trigonal La9Al3O2 [P-3m1], nitrogen substitutional on oxygen (NO), 1 in 4 by r²SCAN+D3(BJ)-ATM → density of states N(E) averaged over approximately EF ± 0.4 eV 0.833 states/eV per atom
monoclinic HfTa2WC4 [P2/m] by HISS+SOC → density of states N(E) averaged over approximately EF ± 0.4 eV 0.247 states/eV per atom
hexagonal Y2Pt3Cu [P63/mmc] by MS-PBEl → density of states N(E) averaged over approximately EF ± 0.4 eV 0.406 states/eV per atom
Ta3MoAs4P4 [Cm], neutral Ta vacancy (next to 5 As, 3 P and 3 Ta), 36-atom cell by optB88-vdW → density of states N(E) averaged over approximately EF ± 0.4 eV 0.344 states/eV per atom
SrRhGa3 [I4mm], neutral Ga vacancy (5-fold site), 25-atom cell by r2SCAN → density of states N(E) averaged over approximately EF ± 0.4 eV 0.505 states/eV per atom
orthorhombic Sr4Zn3Ge [Pmm2], neutral zinc vacancy (VZn) (site 1 of 3), 32-atom cell by PBEsol → density of states N(E) averaged over approximately EF ± 0.4 eV 0.759 states/eV per atom
orthorhombic La3ZnO [Imma], neutral oxygen vacancy (VO), 30-atom cell by LDA → density of states N(E) averaged over approximately EF ± 0.4 eV 0.789 states/eV per atom
tetragonal Zr2PdAu [P4/mmm] by LDA → density of states N(E) averaged over approximately EF ± 0.4 eV 1.016 states/eV per atom
hexagonal Sc4C2SSe [P-6m2], silicon substitutional on carbon (SiC), 1 in 8 by PBEsol → density of states N(E) averaged over approximately EF ± 0.4 eV 0.167 states/eV per atom
La2RhBi4 [P-4m2], neutral La interstitial, 28-atom cell by r2SCAN → density of states N(E) averaged over approximately EF ± 0.4 eV 0.540 states/eV per atom
LaMn3Ge2 [P63/mmc] by HSE06 → density of states N(E) averaged over approximately EF ± 0.4 eV 0.357 states/eV per atom, spin polarisation near the Fermi level -16.21 %, maximum spin magnetic moment on a single atom 3.593 μ_B
trigonal BaLaPd2As2 [P-3m1], neutral palladium antisite on the arsenic site (PdAs), 24-atom cell by PBEsol → density of states N(E) averaged over approximately EF ± 0.4 eV 0.437 states/eV per atom